| Crystal | Symmetry | Case | experiment | Functional | Remark | Result |
|---|---|---|---|---|---|---|
| C2H4N2S2 | P21/c | - | - | HSE06+D3 | - | mass density 1.589 g/cm³; avg. NN distance r_NN 1.175 Å; a 4.003 Å; b-axis lattice constant 7.910 Å; c-axis length 8.320 Å; angle β between the conventional lattice vectors a and c 107.6 degrees |
| HfPd6Al | Cmmm | Cmmm configuration | - | DFT (r2SCAN) | - | mass density 11.54 g/cm³; avg. NN distance r_NN 2.725 Å; a 5.574 Å; b-axis lattice constant 16.77 Å; c-axis length 7.793 Å |
| Y2WMoGe2C | Cm | - | - | DFT (r2SCAN) | - | mass density 8.053 g/cm³; avg. NN distance r_NN 2.343 Å; a 11.07 Å; b-axis lattice constant 3.857 Å; c-axis length 7.162 Å; angle β between the conventional lattice vectors a and c 124.0 degrees |
| WCu8 | I4/mmm | - | - | DFT (PBEsol) | - | mass density 10.71 g/cm³; avg. NN distance r_NN 2.513 Å; a 7.911 Å; c-axis length 3.431 Å; ⟨d_NN⟩ (Cu site, 12-fold coordination) 2.566 Å |
| Fe2CoGe | F-43m | +1% uniaxial strain along [001] | - | DFT (PBEsol) | - | mass density 9.028 g/cm³; avg. NN distance r_NN 2.440 Å; shortest center-to-vertex distance in the Co coordination polyhedron 2.440 Å; maximum first-shell bond length around cobalt 2.440 Å; average transverse strain -0.410 % |
| K2NaUI6 | Fm-3m | - | - | DFT (PBEsol) | - | mass density 4.036 g/cm³; avg. NN distance r_NN 3.297 Å; a 12.19 Å; ⟨d_NN⟩ (I site, 2-fold coordination) 3.047 Å |
| TiCu2Al | Pm-3m | - | - | DFT (r2SCAN) | - | mass density 6.167 g/cm³; avg. NN distance r_NN 2.549 Å; a 6.014 Å |
| BeCAs2 | I-42d | - | - | DFT (r2SCAN) | - | mass density 4.641 g/cm³; avg. NN distance r_NN 2.067 Å; a 8.425 Å; c-axis length 6.890 Å; first-shell ⟨d⟩ at the As site 2.040 Å |
| SnGe2Te3 | P21/m | - | - | r2SCAN+rVV10 | - | mass density 5.932 g/cm³; avg. NN distance r_NN 2.770 Å; a 6.528 Å; b-axis lattice constant 4.138 Å; c-axis length 13.50 Å; angle β between the conventional lattice vectors a and c 96.72 degrees |
| Ir7Pd2 | P-62m | - | - | DFT (PBEsol) | - | mass density 20.12 g/cm³; avg. NN distance r_NN 2.621 Å; a 7.431 Å; c-axis length 2.689 Å; first-shell ⟨d⟩ at the Ir site 2.738 Å |
| Rb2O | Pnma | - | Rb2O (cubic, Fm-3m): density 4 g/cm³ (298 K) | DFT (PBEsol) | - | mass density 4.405 g/cm³; avg. NN distance r_NN 2.738 Å; a 7.060 Å; b-axis lattice constant 4.598 Å; c-axis length 8.683 Å; first-shell ⟨d⟩ at the Rb site 2.866 Å |
| Ag2ZnCl4 | Ama2 | - | - | DFT (PBEsol) | - | mass density 3.849 g/cm³; avg. NN distance r_NN 2.341 Å; a 7.360 Å; b-axis lattice constant 7.671 Å; c-axis length 12.93 Å |
| Mg2HgMnTe4 | P3m1 | - | - | hybrid DFT (HSE06) | not the ground state | mass density 4.984 g/cm³; avg. NN distance r_NN 2.795 Å; a 4.588 Å; c-axis length 14.88 Å; ⟨d_NN⟩ (Mn site, 4-fold coordination) 2.784 Å |
| Ag2Sn3GeAs6 | P1 | - | - | DFT (r2SCAN) | - | mass density 5.657 g/cm³; avg. NN distance r_NN 2.528 Å; a 7.304 Å; b-axis lattice constant 7.328 Å; c-axis length 7.328 Å; ⟨d_NN⟩ (Ge site, 4-fold coordination) 2.484 Å |
| Cs2LiCrF6 | P-3m1 | - | a = 6.248, c = 5.106 Å (2L elpasolite, Cs2LiGaF6 type) | DFT (PBEsol) | - | mass density 4.371 g/cm³; avg. NN distance r_NN 2.161 Å; a 6.165 Å; c-axis length 5.064 Å; ⟨d_NN⟩ (Cr site, 6-fold coordination) 1.912 Å |
| WN | P63/mmc | - | WN (phase not stated): density 15.94 g/cm³ | DFT (r2SCAN) | - | mass density 16.21 g/cm³; avg. NN distance r_NN 2.188 Å; a 2.820 Å; c-axis length 11.78 Å; ⟨d_NN⟩ (W site, 6-fold coordination) 2.195 Å |
| PbHg5Se6 | C2/m | - | - | DFT (PBEsol) | - | mass density 9.848 g/cm³; avg. NN distance r_NN 2.841 Å; a 7.034 Å; b-axis lattice constant 12.17 Å; c-axis length 7.034 Å; angle β between the conventional lattice vectors a and c 109.4 degrees |
| HfTa2SiC3 | R3m | - | - | DFT (r2SCAN) | - | mass density 11.85 g/cm³; avg. NN distance r_NN 2.128 Å; a 3.102 Å; c-axis length 30.50 Å; ⟨d_NN⟩ (Si site, 3-fold coordination) 1.946 Å |
| Cs2SiH6 | Fm-3m | +2% strain applied along the [001] axis | - | hybrid DFT (HSE06) | - | mass density 3.172 g/cm³; avg. NN distance r_NN 1.929 Å; shortest center-to-vertex distance in the Si coordination polyhedron 1.607 Å; maximum first-shell bond length around silicon 1.609 Å; average transverse strain -0.521 % |
| MgSnHfO4 | Imma | - | - | DFT (r2SCAN) | - | mass density 6.588 g/cm³; avg. NN distance r_NN 2.093 Å; a 6.250 Å; b-axis lattice constant 7.060 Å; c-axis length 8.808 Å; ⟨d_NN⟩ (Sn site, 4-fold coordination) 2.302 Å |
| Ti6TaAl5 | P2/m | - | - | DFT (r2SCAN) | - | mass density 5.111 g/cm³; avg. NN distance r_NN 2.779 Å; a 4.758 Å; b-axis lattice constant 5.920 Å; c-axis length 6.998 Å; angle β between the conventional lattice vectors a and c 96.24 degrees |
| ordered In0.75Ga0.25N | I-42m | - | - | DFT (r2SCAN) | - | mass density 6.737 g/cm³; avg. NN distance r_NN 2.041 Å; a 4.883 Å; c-axis length 9.720 Å; ⟨d_NN⟩ (N site, 4-fold coordination) 2.114 Å |
| CsTcI6 | R-3m | - | - | DFT (r2SCAN) | - | mass density 4.602 g/cm³; avg. NN distance r_NN 2.900 Å; a 7.727 Å; c-axis length 20.77 Å; first-shell ⟨d⟩ at the I site 2.699 Å |
| Zr4Au | C2/m | - | - | DFT (r2SCAN) | - | mass density 8.554 g/cm³; avg. NN distance r_NN 2.961 Å; a 11.00 Å; b-axis lattice constant 3.298 Å; c-axis length 7.742 Å; angle β between the conventional lattice vectors a and c 129.0 degrees |
| La2AuAgSi2 | P-6m2 | - | - | DFT (r2SCAN) | - | mass density 7.525 g/cm³; avg. NN distance r_NN 2.796 Å; a 4.415 Å; c-axis length 8.351 Å; ⟨d_NN⟩ (Ag site, 3-fold coordination) 2.549 Å |
| CuCd2GaTe4 | Pmn21 | - | - | DFT (r2SCAN) | - | mass density 5.786 g/cm³; avg. NN distance r_NN 2.658 Å; a 8.818 Å; b-axis lattice constant 7.729 Å; c-axis length 7.315 Å; ⟨d_NN⟩ (Te site, 4-fold coordination) 2.729 Å |
| NaLa2O3H | Immm | - | - | DFT (r2SCAN) | - | mass density 6.023 g/cm³; avg. NN distance r_NN 2.116 Å; a 3.709 Å; b-axis lattice constant 4.092 Å; c-axis length 12.71 Å; ⟨d_NN⟩ (Na site, 4-fold coordination) 1.950 Å |
| Co5PdPt2 | R3m | - | - | DFT (r2SCAN) | - | mass density 12.84 g/cm³; avg. NN distance r_NN 2.531 Å; a 2.636 Å; c-axis length 51.02 Å; ⟨d_NN⟩ (Pt site, 12-fold coordination) 2.733 Å |
| Mn2SnSe4 | I-42m | - | - | DFT (PBEsol) | - | mass density 5.155 g/cm³; avg. NN distance r_NN 2.471 Å; a 5.539 Å; c-axis length 11.44 Å; ⟨d_NN⟩ (Sn site, 4-fold coordination) 2.573 Å |
| Fe5In | P-3m1 | - | - | DFT (PBEsol) | - | mass density 8.734 g/cm³; avg. NN distance r_NN 2.420 Å; a 4.088 Å; c-axis length 5.175 Å; ⟨d_NN⟩ (In site, 14-fold coordination) 2.737 Å |
| W3Si5C8 | P3m1 | - | - | DFT (r2SCAN) | - | mass density 7.219 g/cm³; avg. NN distance r_NN 1.920 Å; a 3.095 Å; c-axis length 21.85 Å; ⟨d_NN⟩ (W site, 4-fold coordination) 2.056 Å |
| Ag2TcFCl5 | I4mm | - | - | DFT (r2SCAN) | - | mass density 4.018 g/cm³; avg. NN distance r_NN 2.310 Å; a 7.501 Å; c-axis length 7.490 Å; ⟨d_NN⟩ (Ag site, 12-fold coordination) 3.502 Å |